{"compound": "free-standing (001) slab of polar orthorhombic (Pca21) Hf0.5Zr0.5O2 with 3 cation layers", "system": "P ∥ c, alt. Hf/Zr planes, 1×2 cell, 1 O²⁻ per 53 Å² relocated from (−) face to (+) face", "method": "r2SCAN+rVV10", "remark": "not checked against measurements; it may have no barrier to the lower form; only metastable", "mean cation Bader charge QB in cation layer 1 from the positively polarised surface [e]": 2.57, "mean cation Bader charge QB in cation layer 2 from the positively polarised surface [e]": 2.65, "mean cation Bader charge QB in cation layer 3 from the positively polarised surface [e]": 2.58}